Ba6Sn2NH in No. 225, (311) surface by r2SCAN meta-GGA -> surface energy per unit area 0.6 J/m2
ZnAl3As3Se in No. 31, (110) surface by r2SCAN meta-GGA -> surface energy per unit area 0.6 J/m2
Y2Sn2O5S2 in No. 139, (001) surface by r2SCAN+rVV10 -> surface energy per unit area 0.6 J/m2
NaAu4Ga2 in P21/c, (010) surface by r2SCAN+rVV10 -> surface energy per unit area 0.9 J/m2
ReRuOsB6 in No. 38, (001) surface by r2SCAN meta-GGA -> surface energy per unit area 2.8 J/m2
LaBN2 in No. 4, (11-1) surface by r2SCAN+rVV10 -> surface energy per unit area 1.4 J/m2
WMo2Tc in No. 225, (211) surface by r2SCAN meta-GGA -> surface energy per unit area 3.1 J/m2
CeZr2GeO8 in No. 121, (110) surface by r2SCAN meta-GGA -> surface energy per unit area 1.3 J/m2
ordered Mg0.75Zn0.25O in No. 221, (210) surface by r2SCAN meta-GGA -> surface energy per unit area 1.7 J/m2
Pb3ZnO4 in No. 217, (221) surface by r2SCAN meta-GGA -> surface energy per unit area 0.0 J/m2
YInTe3 in No. 70, (001) surface by r2SCAN meta-GGA -> surface energy per unit area 0.1 J/m2
Ga3AlP4 in I-42m, (211) surface by r2SCAN meta-GGA -> surface energy per unit area 1.1 J/m2
1T-LiTiS2 in No. 164, (01-11) surface by r2SCAN meta-GGA -> surface energy per unit area 0.6 J/m2
YCu3Te3 in No. 148, (0001) surface by r2SCAN meta-GGA -> surface energy per unit area 0.2 J/m2
GaSI7 in No. 7, (010) surface by r2SCAN meta-GGA -> surface energy per unit area 0.1 J/m2
Bi2O2(TeO3) in No. 8, (11-1) surface by r2SCAN meta-GGA -> surface energy per unit area 0.3 J/m2
NaBiSe2 in No. 166, (10-17) surface by r2SCAN meta-GGA -> surface energy per unit area 0.3 J/m2
CaB2C14 in Fmm2, (111) surface by r2SCAN meta-GGA (remark: may be polar) -> surface energy per unit area 2.7 J/m2
LaGdAl2O6 in No. 155, (01-18) surface by r2SCAN meta-GGA -> surface energy per unit area 1.6 J/m2
Ga in No. 58, (130) surface by r2SCAN meta-GGA -> surface energy per unit area 0.5 J/m2 [experimental value: Ga (Cmce): mean surface energy = 0.77 J/m² (293 K)]
LiYBi2 in P4/nmm, (103) surface by r2SCAN meta-GGA -> surface energy per unit area 0.6 J/m2
La2MgC4 in No. 127, (210) surface by r2SCAN meta-GGA -> surface energy per unit area 1.1 J/m2
BaMg3Ag2 in No. 191, (30-31) surface by r2SCAN meta-GGA -> surface energy per unit area 0.7 J/m2
Cs6Ta5ReOCl4F30 in P1, (001) surface by r2SCAN+rVV10 (remark: perhaps lowered by a distortion) -> surface energy per unit area 0.2 J/m2